Task: estimate the MACE-MPA-0+D3(BJ) (machine-learned potential) result for SnGe<sub>2</sub>SiO<sub>8</sub> (#2).
Answer: formation energy from the elements -2.1 eV per atom

Task: estimate the PBE result for Zn<sub>3</sub>TeO<sub>2</sub> (#36).
Answer: formation energy from the elements -1.0 eV per atom

Q: What does rev-vdW-DF2 give for SnHgS<sub>2</sub> (#160)?
A: The formation energy from the elements is -0.3 eV per atom.

Q: What does PET-OMAD-S+D3(BJ) (machine-learned potential) give for a sheet of Hf2ZrS4Se2 (C2/m) (1 layer)?
A: The formation energy from the elements is -1.4 eV per atom.

Task: estimate the PBEsol result for TiAl (P-6m2).
Answer: formation energy from the elements -0.3 eV per atom
When TiAl (P4/mmm) is measured, the formation enthalpy is -0.377 eV/atom (298 K).

Q: What does r2SCAN give for Mg<sub>2</sub>CdZnS<sub>2</sub>O<sub>2</sub> (#6) (remark: doubtful: it includes the strain energy of another functional's geometry)?
A: The formation energy from the elements is -1.7 eV per atom.

Q: What does r2SCAN give for B2 KCl (#221)?
A: The formation energy from the elements is -2.2 eV per atom.
As measured, KCl (NaCl type, Fm-3m) has a formation enthalpy of -104.4 kcal/mol, or -2.264 eV/atom (298 K).

Task: estimate the AM05 result for ilmenite-type LiAsO<sub>3</sub> (remark: doubtful: it includes the strain energy of another functional's geometry).
Answer: formation energy from the elements -1.5 eV per atom

Q: What does PBE give for La<sub>4</sub>TeS<sub>3</sub>O<sub>4</sub> (#8)?
A: The formation energy from the elements is -2.6 eV per atom.

Task: estimate the MACE-MPA-0 (machine-learned potential) result for Sc<sub>2</sub>InGaO<sub>6</sub> (#146).
Answer: formation energy from the elements -2.7 eV per atom

Task: estimate the PBE+D3(BJ) result for a sheet of Sn4SeS7 (P3m1) (1 layer).
Answer: formation energy from the elements -0.4 eV per atom

Task: estimate the optB88-vdW result for HfZr3C2N2 (Cmmm).
Answer: formation energy from the elements -1.6 eV per atom

Q: What does LDA give for Ti4CN3 (C2/m)?
A: The formation energy from the elements is -2.0 eV per atom.

Q: What does MACE-MPA-0 (machine-learned potential) give for Pd<sub>2</sub>Ni<sub>3</sub> (#71)?
A: The formation energy from the elements is 0.0 eV per atom.

Q: What does PBE give for In<sub>2</sub>GaAl<sub>4</sub>PAs<sub>6</sub> (#8)?
A: The formation energy from the elements is -0.4 eV per atom.

Q: What does PET-OMAD-S (machine-learned potential) give for B<sub>2</sub>NP (#160)?
A: The formation energy from the elements is -0.4 eV per atom.

Q: What does PBEsol give for Zn3Cd2S4Te (Imm2)?
A: The formation energy from the elements is -0.6 eV per atom.

Task: estimate the PBEsol result for LaBiPb<sub>2</sub> (#123).
Answer: formation energy from the elements -0.5 eV per atom

Q: What does PET-OMAD-S+D3(BJ) (machine-learned potential) give for a two-dimensional crystal of ordered GaTe<sub>0.5</sub>Se<sub>0.5</sub>?
A: The formation energy from the elements is -0.3 eV per atom.

Task: estimate the MACE-MPA-0 (machine-learned potential) result for HfZrSiN<sub>4</sub> (#24).
Answer: formation energy from the elements -1.4 eV per atom

Q: What does PBE give for wurtzite AlP (P63mc)?
A: The formation energy from the elements is -0.6 eV per atom.
In the lab, AlP (F-43m) shows a formation enthalpy of -39.3 kcal/mol (298 K).

Q: What does PBE+rVV10L give for ordered Sn<sub>0.0625</sub>Ge<sub>0.0625</sub>Si<sub>0.875</sub> (#8) (remark: doubtful: it includes the strain energy of another functional's geometry)?
A: The formation energy from the elements is 0.0 eV per atom.

Q: What does MACE-MPA-0 (machine-learned potential) give for WAlN<sub>2</sub> (#156)?
A: The formation energy from the elements is -0.7 eV per atom.

Task: estimate the RPBE result for Ge<sub>2</sub>BiSbTe<sub>5</sub> (#8) (remark: doubtful: it includes the strain energy of another functional's geometry).
Answer: formation energy from the elements -0.1 eV per atom